DFT results

compound & case & theory & remark & transition-state energy relative to that on the clean surface, both referenced to the gas phase [eV] \\
\hline
reaction Rh(acac)(cod)* → Rh(acac)* + cod* on Rh(111) precovered with 5.1 O per nm² & 1.57 nm² cell, acac: acetylacetonate, cod: 1,5-cyclooctadiene & optB88-vdW//rev-vdW-DF2 & the same calculation in rev-vdW-DF2 missed its lab check on clean surfaces' barriers; the barrier may be far too high, as the path may not begin at the reactant's lowest pose; the clean surface's value is doubtful; only an estimate, as no saddle converged; it binds differently on the clean surface & 1.01 \\
reaction Ru(dmpd)2* → Ru(CH3C(CH)CHC(CH2)CH3)(dmpd)* + H* on Ru(10-15) precovered with 11.8 H per nm² & 1.69 nm² cell, dmpd: 2,4-dimethylpentadienyl & rev-vdW-DF2 & this method missed its lab check on clean surfaces' barriers; it binds differently on the clean surface & 2.33 \\
CH₃CH₂OH* → CH₂CH₂OH* + H* on ethylbenzene-precovered Mo(110) (1.7 molecules/nm²) & 1.75 nm² cell, PhEt: ethylbenzene & RPBE//rev-vdW-DF2 & the search may have missed a lower arrangement of the layer; the clean surface's cell may differ in width & 0.40 \\
reaction SiH3CH3* → CH3* + SiH3* on Co/Si-terminated CoSi(100) precovered with 6.8 CH3 per nm² & 1.17 nm² cell & r2SCAN+rVV10//rev-vdW-DF2 & the same calculation in rev-vdW-DF2 missed its lab check on clean surfaces' barriers; the layer rearranges into a higher form than its reference, and a lower one may exist; the clean surface was searched harder than the layer; the slab's lower magnetic state isn't used; the clean surface's value is doubtful & 1.41 \\
elementary step IrH(CO)₄* → Ir(CO)₄* + H* on NH-covered Ir(111) with 5.8 preadsorbed NH per nm² & 1.03 nm² cell & rev-vdW-DF2 & this method missed its lab check on clean surfaces' barriers; the layer rearranges into a higher form than its reference, and a lower one may exist; the clean surface's value is doubtful & 0.61 \\